baddeleyite-type HfO2, W_Hf-Sn_Hf pair, in its lowest form at each charge by r2SCAN (remark: its two charges lie on unlike sites or axes; not checked against measurements) => (+/0) CTL above the VBM 2.83 eV, ∂(ε(+1/0) − E_VBM)/∂P 11 meV/GPa, pressure coefficient of the energy separation from the (+1/0) level up to the CBM -5 meV/GPa
ordered Hf0.5Zr0.5O2 [#7], Sb_Hf defect, net spin 1 μB at charge 0 and 0 μB at charge -1 by DD-r2SCAN (remark: one charge is never the lowest (negative U)) => acceptor ionization energy (0/−) 3.34 eV, (0/−) CTL below the CBM 2.99 eV